We ran GGA-PBEsol on the band of the O-H stretch of OH bonded to Hf (one mode per cell) at the reacting site before the step O-H* + HfBr4 → O-HfBr3* + HBr on hydroxyl-terminated monoclinic HfO2(-111) with 2.3 terminal and 2.3 bridged OH per nm² (supercell cross-section 1.3 nm²) (remark: such values missed their lab check in r2SCAN+rVV10) and found that its harm. freq. is 3704 cm⁻¹. When the band of the bend of OH bonded to two Al (2 modes per cell) at the reacting site after the step O-H* + SiH2Cl2 → O-SiH2Cl* + HCl on hydroxylated α-Al2O3(0001) slab bearing 15.3 bridging OH per square nanometer of surface (supercell cross-section 1.4 nm²) is calculated with GGA-PBEsol (remark: such values missed their lab check in r2SCAN+rVV10; the product may have lower forms; less sure, as it couples to atoms that were held), the intensity-weighted harmonic frequency ΣI_iω_i/ΣI_i is 825 cm⁻¹. We ran HSE06 at r²SCAN's lattice on C on O's site next to C on O's site in HfZrO4 in Pc (polar orthorhombic phase, Hf and Zr in alternate (001) planes, charge +2, at a 3-fold site of O, C1 symmetry, local vibrational mode: the only one, mainly a stretch of C-C) (remark: its lab check passed, but had no case like this) and found that its harm. freq. is 1948 cm⁻¹. We ran RPBE on the tantalum–nitrogen complex (Ta_{Mo}–N_{S}) in 2H-MoS2 (2H polytype, at the measured lattice, charge 0, Cs symmetry, local vibrational mode: the 2nd highest of 4) and found that its harm. freq. is 587 cm⁻¹. We ran GGA-PBEsol on the band of the O-H stretch of weakly hydrogen-bonded OH bonded to three Mg and Mo (2 modes per cell) at the reacting site after the step O-H* + MoO2Cl2 → O-MoO2Cl* + HCl on hydroxylated MgO(111), with 13.1 bridging OH per nm² (supercell cross-section 0.9 nm²) (remark: such values missed their lab check in r2SCAN+rVV10; the product may have lower forms) and found that its intensity-weighted harmonic frequency ΣI_iω_i/ΣI_i is 3617 cm⁻¹. When the band of the Si-O stretch of OH bonded to Si (mixed with the motion of the slab's own bonds; one mode per cell) at the reacting site before the step O-SiH2I* + H2O → O-SiH2(OH)* + HI (earlier: SiH2I2 binds at O-H and loses I as HI) on α-cristobalite SiO2(101) with 4.9 single silanols per nm² (1.6 nm² cell) is calculated with GGA-PBEsol (remark: such values missed their lab check in r2SCAN+rVV10), the harm. freq. is 924 cm⁻¹. We ran r²SCAN+rVV10 on a gain peak (mostly the umbrella of CH3 bonded to Si) in the infrared difference spectrum (after less before, reacting groups only, field normal to the surface, 20 cm-1 line width) of the step SiMe3Cl → SiMe3* + Cl* on bare Si(100), with buckled dimers (p(2×2)) (1.2 nm² cell) (remark: the product may have lower forms) and found that its harm. freq. is 1249 cm⁻¹. When the oxygen–phosphorus complex (O_{i}–P_{Si}) in 4H-CSi (4H polytype, charge +1, C1 symmetry, local vibrational mode: the highest of 3 found about its light atoms, an asymmetric C-O-Si stretch) is calculated with PBEsol at r²SCAN's lattice (remark: the defect has a further local mode, which wasn't calculated), the harm. freq. is 1260 cm⁻¹. When the band of the bend of NH bonded to Al and N (one mode per cell) at the reacting site after the step N2H4(g) → N2H3* + H* (at two bonded surface atoms (bare Al and bare N)) on clean AlN(10-10) (supercell cross-section 1.2 nm²) is calculated with r²SCAN+rVV10 (remark: the product may have lower forms), the harm. freq. is 1428 cm⁻¹ and the harmonic frequency ω of the deuterated analog (D for H) is 1106 cm⁻¹. We ran HSE06 at r²SCAN's lattice on a carbon interstitial (C_{i}) in monoclinic O2Zr (charge +4, C1 symmetry, local vibrational mode: the 2nd highest of 4) (remark: its lab check passed, but had no case like this; the structure may be metastable in r2SCAN) and found that its harm. freq. is 1476 cm⁻¹. We ran ωB97X-D3(BJ) on gaseous RhO3⁺ (triplet, cation of: rhodium trioxide) (remark: a ground state's spin is unsure) and found that its vibrational wavenumber in the harmonic approximation (mode 1 out of 6, lowest first) is 206 cm⁻¹, its vibrational wavenumber in the harmonic approximation (mode 2 out of 6, lowest first) is 232 cm⁻¹, its vibrational wavenumber in the harmonic approximation (mode 3 out of 6, lowest first) is 265 cm⁻¹, its vibrational wavenumber in the harmonic approximation (mode 4 out of 6, lowest first) is 664 cm⁻¹, its vibrational wavenumber in the harmonic approximation (mode 5 out of 6, lowest first) is 727 cm⁻¹ and its vibrational wavenumber in the harmonic approximation (mode 6 out of 6, lowest first) is 782 cm⁻¹. When the silicon–aluminum complex (Si_{N}–Al_{Si}) in beta-N4Si3 (charge +4, Cs symmetry, local vibrational mode: the highest of 3, mostly of atoms other than the defect's Al, in a phonon gap) is calculated with RPBE at r²SCAN's lattice (remark: its lab check passed, but had no case like this), the harm. freq. is 795 cm⁻¹. We ran RPBE at r²SCAN's lattice on the nitrogen–nitrogen complex (N_{i}–N_{i}) in gallium nitride GaN (charge +2, Cs symmetry, local vibrational mode: the highest of 8 found about its light atoms, shared by the defect's N and N) (remark: the defect has a further local mode, which wasn't calculated) and found that its harm. freq. is 1365 cm⁻¹. We ran r²SCAN on the hydrogen–nitrogen complex (H_{i}–N_{As}) in gallium arsenide GaAs (charge +1, C3v symmetry, local vibrational mode: the 2nd highest of 4, a bend or wag of H across its bond to N, 2-fold degenerate) and found that its harm. freq. is 876 cm⁻¹, its harmonic mode frequency ω (64-site supercell, Brillouin zone sampled at one point) is 882 cm⁻¹, its harmonic vibrational frequency of the deuterated defect (H → D) is 651 cm⁻¹ and its harmonic LVM frequency (defect nitrogen as ¹⁵N instead of ¹⁴N) is 874 cm⁻¹. We ran HSE06 at r²SCAN's lattice on the hydrogen–silver complex (H_{i}–Ag_{Zn}) in zinc oxide ZnO (charge 0, Cs symmetry, local vibrational mode: the highest of 4, mainly a stretch of O-H) and found that its harm. freq. is 3567 cm⁻¹. When the hydrogen–fluorine complex (H_{i}–F_{O}) in anatase (O2Ti) (charge +2, C1 but nearly Cs symmetry, local vibrational mode: the highest of 2, mainly a stretch of O-H) is calculated with r²SCAN (remark: the defect's name may not fit its relaxed structure), the harm. freq. is 3572 cm⁻¹, the harmonic vibrational frequency of the deuterated defect (H → D) is 2598 cm⁻¹ and the harmonic vibrational frequency with ¹⁸O substituted for ¹⁶O at an O site 0.98 Å from the defect H atom is 3561 cm⁻¹.